Formula; Case; Theory; Remark; Quadrupole coupling C_Q of ¹⁷O [MHz]; Field-gradient asymmetry η
amorphous InGaZnO4 of low density (5.53 g/cm³); "O atom (bonded to 4 Zn; to 5 Zn without the defect; 3.62 Å from the defect) at an O vacancy (charge +2; the missing O was bonded to 1 In, 2 Ga and 1 Zn; nearest metals In at 2.4 Å, Ga at 2.5 Å, Zn at 2.5 Å, Ga at 2.7 Å and Ga at 3.3 Å)"; DFT (r2SCAN); "such values missed their lab check; a learned potential made the glass"; 1.72; 0.42